With MACE-MPA-0 (machine-learned potential), we obtain for the Li-Rh-Ni-Bi compound LiRhNiBi (space group F-43m) a volume per atom of 15.6 Å³/atom.
Calculations on 4H-Ge (space group P6$_{3}$/mmc) (sheared by +3.6% between the [1-100] and [11-20] axes) with GGA-PBE (remark: without LO-TO splitting) yield a maximum zone-center phonon frequency (no LO-TO splitting) of 278 cm^-1. As measured, unstrained Ge (diamond, Fd-3m) has a highest zone-centre phonon of 300.7 cm⁻¹ (single crystal, 298 K, Raman scattering).